[r²SCAN+rVV10] amorphous silicon calcium boron oxide (Si0.38Ca0.37B0.25O1.505) (remark: a learned potential made the glass): mass density = 2.624 g cm⁻³, modulus of elasticity = 58.6 GPa, mean cation coordination number = 4.62, mean nearest-neighbour bond distance = 1.968 Å, formation energy E_f = -3.04 eV per atom
[r²SCAN+rVV10] amorphous Ge-S-Te (38 at.% S and 14 at.% Te, balance Ge) (remark: a learned potential made the glass): mass density = 4.196 g cm⁻³, modulus of elasticity = 31.7 GPa, average atomic coordination = 2.94, mean nearest-neighbour bond distance = 2.451 Å, formation energy E_f = -0.116 eV per atom
[r²SCAN+rVV10] amorphous SiAlON (38.8 at.% Si, 3.8 at.% Al, 5.7 at.% O and 51.7 at.% N) (remark: a learned potential made the glass): mass density = 3.025 g cm⁻³, modulus of elasticity = 239 GPa, mean cation coordination number = 4.04, mean nearest-neighbour bond distance = 1.747 Å, formation energy E_f = -1.25 eV per atom
[r²SCAN+rVV10] amorphous titanium bismuth oxide (Ti0.51Bi0.49O1.755) (remark: a learned potential made the glass): mass density = 6.675 g cm⁻³, modulus of elasticity = 73.5 GPa, mean cation coordination number = 5.64, mean nearest-neighbour bond distance = 2.143 Å, formation energy E_f = -2.44 eV per atom
[r²SCAN+rVV10] amorphous SiBON (32.2 at.% Si, 10.2 at.% B, 13.8 at.% O and 43.8 at.% N) (remark: a learned potential made the glass): mass density = 2.793 g cm⁻³, modulus of elasticity = 199 GPa, mean cation coordination number = 3.79, mean nearest-neighbour bond distance = 1.669 Å, formation energy E_f = -1.39 eV per atom
[r²SCAN+rVV10] amorphous Zr54La30Nb16 oxide (remark: a learned potential made the glass): mass density = 5.604 g cm⁻³, modulus of elasticity = 112 GPa, mean cation coordination number = 6.62, mean nearest-neighbour bond distance = 2.238 Å, formation energy E_f = -3.57 eV per atom
[a learned potential] amorphous S-As-Ge (39 at.% As and 21 at.% Ge, balance S): mass density = 3.544 g cm⁻³, number density = 37.25 atoms/nm³, average coordination number Z = 2.805
[a learned potential] amorphous Sb24Ge13S63: mass density = 3.415 g cm⁻³, number density = 34.94 atoms/nm³, average coordination number Z = 2.528
[r2SCAN] amorphous Ni50B28W22 (remark: a learned potential made the glass): mass density = 11.63 g cm⁻³, average atomic coordination = 11.7, mean nearest-neighbour bond distance = 2.435 Å, formation energy E_f = -0.0478 eV per atom
[r²SCAN+rVV10] amorphous Se-Sb-Ge (28 at.% Sb and 12 at.% Ge, balance Se) (remark: a learned potential made the glass): mass density = 4.916 g cm⁻³, modulus of elasticity = 19.0 GPa, average atomic coordination = 2.62, mean nearest-neighbour bond distance = 2.562 Å, formation energy E_f = -0.190 eV per atom
[r²SCAN+rVV10] amorphous Sb-S-Se-As (22 at.% S, 16 at.% Se and 12 at.% As, balance Sb) (remark: a learned potential made the glass): mass density = 5.118 g cm⁻³, modulus of elasticity = 24.5 GPa, average atomic coordination = 2.73, mean nearest-neighbour bond distance = 2.654 Å, formation energy E_f = -0.0612 eV per atom
[r²SCAN+rVV10] amorphous Te-Se-Ge (30 at.% Se and 25 at.% Ge, balance Te) (remark: a learned potential made the glass): mass density = 4.927 g cm⁻³, modulus of elasticity = 18.3 GPa, average atomic coordination = 2.55, mean nearest-neighbour bond distance = 2.551 Å, formation energy E_f = -0.0457 eV per atom
[r²SCAN+rVV10] amorphous S-Ge-Te (32 at.% Ge and 20 at.% Te, balance S) (remark: a learned potential made the glass): mass density = 3.648 g cm⁻³, modulus of elasticity = 20.8 GPa, average atomic coordination = 2.67, mean nearest-neighbour bond distance = 2.355 Å, formation energy E_f = -0.192 eV per atom
[r²SCAN+rVV10] amorphous SiAlYZrON (19.9 at.% Si, 7.1 at.% Al, 6.8 at.% Y, 3.8 at.% Zr, 51.2 at.% O and 11.2 at.% N) (remark: a learned potential made the glass): mass density = 3.384 g cm⁻³, modulus of elasticity = 104 GPa, mean cation coordination number = 4.71, mean nearest-neighbour bond distance = 1.912 Å, formation energy E_f = -2.85 eV per atom
[r2SCAN] amorphous Fe75P15Nb10 (remark: a learned potential made the glass): mass density = 7.431 g cm⁻³, average atomic coordination = 12.3, mean nearest-neighbour bond distance = 2.608 Å, formation energy E_f = -0.0744 eV per atom
[r²SCAN+rVV10] amorphous gallium germanium tungsten oxide (Ga0.54Ge0.26W0.2O1.93) (remark: a learned potential made the glass): mass density = 4.953 g cm⁻³, modulus of elasticity = 59.8 GPa, mean cation coordination number = 4.55, mean nearest-neighbour bond distance = 1.845 Å, formation energy E_f = -1.95 eV per atom
[r²SCAN+rVV10] amorphous silicon lanthanum aluminum oxide (Si0.56La0.36Al0.08O1.78) (remark: a learned potential made the glass): mass density = 4.087 g cm⁻³, modulus of elasticity = 80.2 GPa, mean cation coordination number = 5.24, mean nearest-neighbour bond distance = 2.091 Å, formation energy E_f = -3.31 eV per atom
[r²SCAN+rVV10] amorphous In20As12Te68 (remark: a learned potential made the glass): mass density = 5.635 g cm⁻³, modulus of elasticity = 21.1 GPa, average atomic coordination = 2.92, mean nearest-neighbour bond distance = 2.812 Å, formation energy E_f = -0.104 eV per atom
[r²SCAN+rVV10] amorphous niobium germanium oxide (Nb0.73Ge0.27O2.365) (remark: a learned potential made the glass): mass density = 3.904 g cm⁻³, modulus of elasticity = 55.0 GPa, mean cation coordination number = 5.11, mean nearest-neighbour bond distance = 1.901 Å, formation energy E_f = -2.55 eV per atom
[r²SCAN+rVV10] amorphous S-Sb-Se (27 at.% Sb and 22 at.% Se, balance S) (remark: a learned potential made the glass): mass density = 3.962 g cm⁻³, modulus of elasticity = 17.9 GPa, mean nearest-neighbour bond distance = 2.444 Å, formation energy E_f = -0.0708 eV per atom
[r2SCAN] amorphous Mo-B-Co-W (40 at.% B, 10 at.% Co and 6 at.% W, balance Mo) (remark: a learned potential made the glass): mass density = 9.306 g cm⁻³, mean nearest-neighbour bond distance = 2.522 Å, formation energy E_f = -0.0862 eV per atom
[r2SCAN] amorphous Co55B30Fe15 (remark: a learned potential made the glass): mass density = 7.860 g cm⁻³, average atomic coordination = 11.9, mean nearest-neighbour bond distance = 2.362 Å, formation energy E_f = -0.0187 eV per atom
[r²SCAN+rVV10] amorphous Hf50Ti33W17 oxide (remark: a learned potential made the glass): mass density = 7.013 g cm⁻³, modulus of elasticity = 107 GPa, mean cation coordination number = 5.94, mean nearest-neighbour bond distance = 2.016 Å, formation energy E_f = -3.26 eV per atom
[r²SCAN+rVV10] amorphous Se-Sb-S-Ge (23 at.% Sb, 20 at.% S and 17 at.% Ge, balance Se) (remark: a learned potential made the glass): mass density = 4.439 g cm⁻³, modulus of elasticity = 19.3 GPa, average atomic coordination = 2.63, mean nearest-neighbour bond distance = 2.485 Å, formation energy E_f = -0.197 eV per atom